Computed values

## CoGa₄ (R-3m, no. 166), (11-23) slab, spin polarization neglected
DFT (r2SCAN) results
surface energy γ: 0.98 J/m2

## Th₅Si₃ (P6₃/mcm, no. 193)
DFT (r2SCAN) results
mean E_vac for a set of vacancies: 1.79 eV